{"compound": "FrCdCmTe3", "space_group": "Cmcm", "method": "r2SCAN+rVV10", "shortest Cd–Te bond length [Å]": 2.80, "dNN(Cm–Te) [Å]": 3.16, "shortest Fr–Te bond length [Å]": 3.88}
{"compound": "barium iron sulfide Ba₂FeS₃", "space_group": "#62", "method": "r2SCAN+rVV10", "shortest Fe–S bond length [Å]": 2.30, "shortest Ba–S bond length [Å]": 3.13}
{"compound": "Li₆Gd(BO₃)₃ (lithium gadolinium orthoborate)", "space_group": "#14", "method": "r²SCAN", "shortest B–O bond length [Å]": 1.35, "shortest Li–O bond length [Å]": 1.85, "shortest Gd–O bond length [Å]": 2.32}
{"compound": "potassium iron hydride K₃Fe₂H₉", "space_group": "#194", "method": "r²SCAN", "shortest Fe–H bond length [Å]": 1.55, "shortest K–H bond length [Å]": 2.80}
{"compound": "intermetallic Ni₆CuZn₂", "space_group": "#12", "method": "r²SCAN", "NN Ni–Ni separation [Å]": 2.42, "shortest Ni–Zn bond length [Å]": 2.48, "shortest Ni–Cu bond length [Å]": 2.49}
{"compound": "WNiPt2", "space_group": "Pmmm", "method": "r²SCAN", "NN Pt–Pt separation [Å]": 2.63, "shortest W–Ni bond length [Å]": 2.67}
{"compound": "Li₂PbF₆ (lithium hexafluoroplumbate(IV))", "space_group": "#162", "method": "r²SCAN", "shortest Li–F bond length [Å]": 2.00, "shortest Pb–F bond length [Å]": 2.08}
{"compound": "thallium copper mercury chloride TlCuHgCl₅", "space_group": "#15", "method": "r2SCAN+U+rVV10", "shortest Cu–Cl bond length [Å]": 2.24, "shortest Hg–Cl bond length [Å]": 2.51, "shortest Tl–Cl bond length [Å]": 3.15}
{"compound": "intermetallic Ca₂NiSn₈", "space_group": "#123", "method": "r²SCAN", "shortest Ni–Sn bond length [Å]": 2.77, "NN Sn–Sn separation [Å]": 2.98, "shortest Ca–Sn bond length [Å]": 3.30}
{"compound": "rubidium magnesium tin arsenide Rb₂Mg₃SnAs₄", "space_group": "#8", "method": "r2SCAN+rVV10", "shortest Mg–As bond length [Å]": 2.57, "shortest Sn–As bond length [Å]": 2.61, "shortest Rb–As bond length [Å]": 3.42}
{"compound": "intermetallic La₆MgCu₂", "space_group": "#71", "method": "r²SCAN", "NN Cu–Cu separation [Å]": 2.59, "shortest La–Cu bond length [Å]": 2.90, "shortest La–Mg bond length [Å]": 3.28}
{"compound": "strontium nickel palladium germanide Sr₂NiPd₄Ge₃", "space_group": "#115", "method": "r²SCAN", "shortest Pd–Ge bond length [Å]": 2.52, "shortest Ni–Pd bond length [Å]": 2.53, "shortest Sr–Pd bond length [Å]": 3.29}
{"compound": "Ba₃O₂F", "space_group": "#71", "method": "r²SCAN", "shortest Ba–O bond length [Å]": 2.67, "shortest Ba–F bond length [Å]": 2.77}
{"compound": "lanthanum indium germanide LaInGe", "space_group": "#63", "method": "r²SCAN", "shortest In–Ge bond length [Å]": 3.02, "shortest La–Ge bond length [Å]": 3.16}
{"compound": "intermetallic Hf₂MoZn₂", "space_group": "#65", "method": "r²SCAN", "NN Zn–Zn separation [Å]": 2.38, "shortest Hf–Zn bond length [Å]": 2.81, "shortest Mo–Zn bond length [Å]": 2.83}
{"compound": "manganese plutonium oxide Mn₂PuO₆", "space_group": "#58", "method": "r2SCAN+U", "shortest Pu–O bond length [Å]": 1.86, "shortest Mn–O bond length [Å]": 1.91}
{"compound": "intermetallic CaNi₂Ga₂", "space_group": "#139", "method": "r²SCAN", "shortest Ni–Ga bond length [Å]": 2.36, "shortest Ca–Ga bond length [Å]": 3.13}
{"compound": "cesium tantalum iodide CsTaI₆", "space_group": "#15", "method": "r2SCAN+rVV10", "shortest Ta–I bond length [Å]": 2.75, "shortest Cs–I bond length [Å]": 4.01}
{"compound": "Cr₂(PO₄)₃", "space_group": "#148", "method": "r2SCAN+U", "shortest P–O bond length [Å]": 1.53, "shortest Cr–O bond length [Å]": 1.85}
{"compound": "silver lead copper bromide Ag₂PbCuBr₆", "space_group": "#1", "method": "r2SCAN+U+rVV10", "shortest Cu–Br bond length [Å]": 2.48, "shortest Ag–Br bond length [Å]": 2.70, "shortest Pb–Br bond length [Å]": 2.94}
{"compound": "sodium thallium nickel fluoride NaTlNiF₆", "space_group": "#163", "method": "r2SCAN+U", "shortest Ni–F bond length [Å]": 2.01, "shortest Tl–F bond length [Å]": 2.18, "shortest Na–F bond length [Å]": 2.32}
{"compound": "C₄H₂N₂NiO₅S", "space_group": "#4", "method": "r2SCAN+rVV10", "shortest O–H bond length [Å]": 0.99, "shortest C–O bond length [Å]": 1.23, "shortest C–N bond length [Å]": 1.33, "shortest N–S bond length [Å]": 1.62, "shortest Ni–O bond length [Å]": 2.00}
{"compound": "lithium chromium chloride LiCrCl₄", "space_group": "#74", "method": "r2SCAN+U", "shortest Cr–Cl bond length [Å]": 2.33, "shortest Li–Cl bond length [Å]": 2.50}
{"compound": "intermetallic SrCu₁₀In", "space_group": "#47", "method": "r²SCAN", "NN Cu–Cu separation [Å]": 2.43, "shortest Cu–In bond length [Å]": 2.69, "shortest Sr–Cu bond length [Å]": 2.99}